Calculated properties

HSE06 run on near-interfacial V_O defect containing 2 added H atoms, a-Al2O3 on a-InGaZnO4, 2.5 Å into the a-InGaZnO4 from interface 2 (remark: one site in one model; includes a wider rearrangement of the stack; not checked against measurements) finished: Eb (positive = bound) vs. 2 isolated interstitial H atoms 4.7 Å into a-InGaZnO4, EF at the CBM of a-InGaZnO4 = -0.85 eV